Simulation summary

An In atom (bonded to 6 O; 3.74 Å from the defect) at interstitial H (charge -1; as H on metal; nearest metals Zn at 1.6 Å, Zn at 1.7 Å, In at 2.7 Å, Zn at 2.7 Å and In at 2.8 Å) in amorphous indium-zinc oxide (1:3 In:Zn) was studied in r²SCAN (remark: such values missed their lab check, which had only other elements; a learned potential made the glass; usually not the lowest form at this charge; the sign means little, as η is near 1), where its ¹¹⁵In nuclear quadrupole coupling constant (C_Q) equals 190 MHz and its EFG tensor asymmetry equals 0.99.
The reaction GeH4(g) + Cl* → H* + GeH3Cl(g) (exchange with a surface group; the two bonds swap partners) at a surface Si atom on Cl-covered Si0.5Ge0.5(001)-2×1, strained to the lattice of Si (−2.0%) (2.36 nm² cell) was studied in ωB97M-V//r2SCAN+rVV10 with a CCSD(T) cluster correction (remark: not checked against measurements; one random arrangement of the alloy), where its surface reaction barrier from the adsorbed reactant, E_act equals 1.68 eV, its saddle-point energy relative to the separated reactants equals 1.54 eV, its reverse barrier from the adsorbed products equals 1.49 eV and its energetic span δE, max(Ej − Ei) with state j after state i, desorption included equals 1.68 eV.
the borosilicate glass (BSG) wet-etch step in which aqueous HF₂⁻ cleaves the B–O bond of the model cluster [B(OH)₃-OSiH₃]⁻ (extra explicit H2O: 3, etchant: 1 mol/L, mechanism: dissociative) was studied in ωB97M-V/C-PCM//B3LYP-D4 (remark: this method missed its lab check; continuum solvation is poor at so high a charge), where its complexation free energy at 25 °C (reactant complex minus separated reactants) equals 14.8 kJ mol⁻¹, its Gibbs energy of the first transition state relative to the separated reactants (B-O breaks and H transfer, 25 °C) equals 38.7 kJ/mol, its Gibbs energy of the reaction intermediate referenced to the infinitely separated reactants (after bond scission, with no group in its place, 25 °C) equals -2.6 kJ mol⁻¹, its Gibbs free energy of TS2 (B–F bond formation) relative to the separated reactants at 25 °C equals 32.9 kJ mol⁻¹ and its Gibbs free energy change from the separated reactants to the product complex at 25 °C equals 5.8 kJ mol⁻¹.
the gas-phase reaction MgH2 → MgH + H was studied in a collision-limit estimate on r2SCAN-D4//PBE0-D3(BJ) (remark: not checked against measurements), where its upper-limit estimate of log10(k∞ / s⁻¹) at T = 200 °C equals -14.5, its upper-limit estimate of log10(k∞ / s⁻¹) at T = 300 °C equals -9.1 and its upper-limit estimate of log10(k∞ / s⁻¹) at T = 400 °C equals -5.3.
Within r2SCAN on HSE06 geometries, a La atom occupying a Zr lattice site (La_Zr) in HfZrO₄ [#7] (polar orthorhombic phase, Hf and Zr in alternate (001) planes, charge 0, spin 1/2, about C1 symmetry, nucleus: Hf with 7 O at 2.01 to 2.34 Å, 2.08 Å from the atom with the most spin) (remark: a lower, rearranged state exists; the isotropic part lacks core polarization) is found to have an isotropic hyperfine coupling constant of ¹⁷⁷Hf of -20.9 MHz and a dipolar ¹⁷⁷Hf hyperfine coupling constant T (A∥ = a_iso + 2T) of -0.88 MHz.
An O atom (bonded to 1 In, 1 Ga and 1 Zn; to 2 In and 1 Zn without the defect; 1.52 Å from the defect) at interstitial H (charge -1; as a hydroxyl; nearest metals Zn at 2.4 Å, Ga at 2.5 Å, Ga at 2.5 Å, In at 2.7 Å and Zn at 3.2 Å) in amorphous InGaZnO4 was studied in r²SCAN (remark: not checked against measurements; a learned potential made the glass; metals trap two of the electrons, and in HSE06 such forms are almost never as stable as charge +1; includes a lasting rearrangement of the glass; without the cell's charged background, about 0.2 eV higher per unit of positive charge; with the core hole its sign may differ), where its initial-state contribution to the O 1s binding energy shift from the average over O atoms in the defect-free film equals 0.00 eV and its initial-state O 1s core-level shift (CLS) from the same atom's binding energy in the pristine structure equals 0.28 eV.
Within LDA, an antiparallel bilayer of SnS2 in AbC AcB stacking (at -4% biaxial strain, sites lettered from the bottom, anions in capitals) (remark: not checked against measurements) is found to have a vdW gap d_vdW (atomic plane to atomic plane) of 2.875 Å, an electrostatic potential difference (vacuum above minus vacuum below) of 4.3 mV, an ω_shear (rigid layers) of 20.1 cm⁻¹, a wavenumber of the rigid-layer breathing mode of 33.0 cm⁻¹ and an interlayer electrostatic potential difference (top minus bottom, averaged over each layer's atoms) of 7.0 mV.
the F⁻ + WH₂F⁺ ion-pair channel of gas-phase WH₂F₂ under electron impact was studied in r2SCAN-D4//ωB97X-D3(BJ) (remark: not checked against measurements; a ground state's spin is unsure), where its thermochemical onset at 0 K equals 11.11 eV.
A Hf atom (bonded to 4 F, and to 3 O of the surface) of intact adsorbed HfF4 on a-HfO₂ (6.7 OH/nm²) (adsorbate coverage of 0.84 per nm²) was studied in r2SCAN ΔSCF on r2SCAN+rVV10 geometries (remark: not checked against measurements; one small patch, and a learned potential made the glass; less sure for a transition metal in a compound), where its Hf 4f7/2 binding energy shift relative to Hf bonded to 4 F in gas-phase HfF₄ equals -3.25 eV, its Hf 4f7/2 initial-state shift vs. Hf bound to 4 F in HfF₄(g) equals -1.03 eV and its final-state contribution to the Hf 4f7/2 core-level shift relative to Hf bonded to 4 F in gas-phase HfF₄ equals -2.22 eV.
Within B2GP-PLYP-D3(BJ)//ωB97X-D3(BJ), the gas-phase dissociative ionization e⁻ + P(CF3) → P + CF3⁺ + 2 e⁻ (remark: not checked against measurements) is found to have a thermochemical onset at 0 K of 11.60 eV.
Within ωB97M-V//PBE0-D3(BJ), the gas-phase reaction ScF2 → ScF + F (remark: not checked against measurements; spin-contaminated; a ground state's spin is unsure) is found to have a bond dissociation enthalpy at 298 K of 618.3 kJ mol⁻¹, a Gibbs energy change on reaction at 298 K and 1 bar of 587 kJ mol⁻¹, a Gibbs energy change on reaction at 500 K and 1 bar of 566 kJ mol⁻¹ and a Gibbs energy change on reaction at 700 K and 1 bar of 544 kJ mol⁻¹.
the gas-phase reaction Rh(hfac)(CO)2 → Rh(hfac)(CO) + CO (hfac: hexafluoroacetylacetonate) was studied in a collision-limit estimate on ωB97M-V//PBE0-D3(BJ) with Lindemann falloff (remark: not checked against measurements), where its log₁₀ kub (s⁻¹), upper bound at T = 300 °C and p(N₂) = 100 Pa equals 0.2.
Within r²SCAN, the coherent twin interface on the (101̄2) plane in Cd [#194] (after in-plane rigid-body translation from the ideal configuration) (remark: rough) is found to have an expansion normal to the fault plane of 0.12 Å.
A surface Ru atom (bonded to H and 9 Ru, and to S of the adsorbate; 0.1 Å above the adsorbate-free surface's top heavy atom) beside reacted MeSH (split into CH3S (on Ru) and H (on Ru)) on bare Ru(0001) surface (adsorbate coverage of 0.99 per nm²) was studied in r2SCAN ΔSCF on r2SCAN+rVV10 geometries (remark: its lab check passed, but had no case like this; other products may be lower), where its BE(Ru 3d5/2) relative to the Fermi edge with single-line experimental calibration equals 279.78 eV, its Ru 3d5/2 chemical shift referenced to the substrate's own Ru 3d5/2 line equals -0.21 eV, its initial-state contribution to the Ru 3d5/2 core-level shift relative to the substrate peak equals -0.20 eV and its final-state component of the Ru 3d5/2 CLS (referenced to the substrate line) equals -0.01 eV.
Within PBEsol ΔSCF on r2SCAN+rVV10 geometries, a C atom (in C3H8ClOSi; bonded to 2 H, C and Si) of the adsorbed product of the step O-Si(nPr)Cl2* + H2O → O-Si(nPr)Cl(OH)* + HCl (earlier: Si(nPr)Cl3 binds at O-H and loses Cl as HCl) on silanol-terminated SiO₂ (α-cristobalite, (101) face) with 4.9 single ≡Si–OH sites per nm² (adsorbate coverage of 0.61 per nm²) (remark: its lab check passed, but had no case like this; the product may have lower forms) is found to have a C 1s BE (vs. E_vac of the adsorbate-free surface, one-point calibration to experiment) of 290.01 eV.
Within PBEsol, La₂RhIn₈ [#123] (DFT-r2SCAN optimised crystal structure) is found to have a ρ₀λ product along a (constant mean free path approximation) of 14.5 ×10⁻¹⁶ Ω m², a ρ₀λ product along c (constant mean free path approximation) of 33.6 ×10⁻¹⁶ Ω m² and a ratio λ/⟨σ⟩ of mean free path to direction-averaged conductivity (constant λ) of 17.9 ×10⁻¹⁶ Ω m².